| Compound | Symmetry | Case | Method | Remark | Result |
|---|---|---|---|---|---|
| Ta2HfC3 | I4/mmm | - | PBE | - | formation energy from the elements -0.8 eV atom⁻¹ |
| YGaN2 | Pmc21 | - | PBEsol | - | calculated direct band gap 1.294 eV |
| ordered Mg0.5Zn0.5O | Cm | under 12 GPa | PBEsol | - | volume 11 Å3/atom |
| TaTiCa2O6 | P4/mmm | - | MACE-MPA-0 (machine-learned potential) | without LO-TO splitting | highest Γ-point phonon frequency 625 cm^-1 |